r²SCAN predicts that an In atom (with a share of the trapped electrons; neighbours O at 2.10, 2.14 and 2.15 Å; nearest metal Zn at 2.64 Å; 2.72 Å from the defect) at interstitial H (charge -1; as a hydroxyl; nearest metals Zn at 2.2 Å, Zn at 2.4 Å, Zn at 2.5 Å, In at 2.7 Å and In at 2.7 Å) in non-crystalline In-Zn oxide of metal composition In:Zn = 1:2 (remark: not checked against measurements; a learned potential made the glass; metals trap two of the electrons, and in HSE06 such forms are almost never as stable as charge +1; includes a lasting rearrangement of the glass; without the cell's charged background, about 0.2 eV higher per unit of positive charge; with the core hole its sign may differ) has an In 1s BE shift (initial state only) vs. mean In BE of the defect-free film of 0.53 eV and a change in the atom's initial-state In 1s binding energy on introducing the defect of 0.25 eV.

RPBE gives a single adatom of W at a step of type A (square microfacet) on Hf(0001) (remark: the adatom is metastable, as it's lower once it enters or rearranges the surface; the slab's magnetism may be an artefact) a relative energy of the lower-edge step site (terrace = 0) of -1.398 eV.

harmonic transition-state theory on RPBE//rev-vdW-DF2 gives the reaction SiHI2* → SiI2* + H* on Si-terminated Mo5Si3(110) a log10(kf/s⁻¹) at 200 °C of 6.3, a log10(kf/s⁻¹) at 300 °C of 7.6, a log10(kf/s⁻¹) at 400 °C of 8.4 and a log₁₀(k_−1/s⁻¹), reverse step, per site with θ = 1 for each reacting adsorbate, T = 300 °C of 5.9.

r²SCAN predicts that an O atom (bonded to 1 Ga and 3 Zn; to 1 Ga and 2 Zn without the defect; 3.00 Å from the defect) at an O vacancy holding one H (charge +1; as H on metal; the missing O was bonded to 4 Zn; nearest metals Zn at 1.8 Å, Zn at 1.9 Å, Zn at 2.6 Å, Zn at 2.7 Å and Zn at 3.1 Å) in non-crystalline Ga-Zn oxide of metal composition Ga:Zn = 1:5 (remark: not checked against measurements; a learned potential made the glass; without the cell's charged background, about 0.2 eV higher per unit of positive charge; with the core hole its sign may differ) has an O 1s BE shift (initial state only) vs. mean O BE of the defect-free film of 0.31 eV and a change in the atom's initial-state O 1s binding energy on introducing the defect of 0.51 eV.